Q: What does r²SCAN+rVV10 give for K2Bi8Se13 in No. 12 (at a temperature of 300 K)?
A: The median speed (heat carriers along the worst direction) is 0.99 km/s and the median lifetime (heat carriers along the worst direction) is 31 ps.

Task: estimate the r2SCAN result for pyrochlore Gd2Hf2O7.
Answer: vibrational free energy (50 K) 58 meV/atom, vibrational free energy (100 K) 56 meV/atom, vibrational free energy (200 K) 43 meV/atom, vibrational free energy (298 K) 22 meV/atom, vibrational free energy (600 K) -79 meV/atom and vibrational free energy (1000 K) -268 meV/atom

Q: What does r²SCAN+rVV10 give for GeSeS in No. 14?
A: The mean on site force constant (Ge) is 243 N/m, the mean on site force constant (Se) is 131 N/m and the mean on site force constant (S) is 149 N/m.

Q: What does HSE06 give for hole carriers in Li3NdSb2 in No. 164?
A: The Seebeck coefficient at 300 K (doping 1e+18 per cm³) is 40 μV/K, the Seebeck coefficient at 300 K (doping 1e+19 per cm³) is 154 μV/K and the Seebeck coefficient at 300 K (doping 1e+20 per cm³) is 50 μV/K.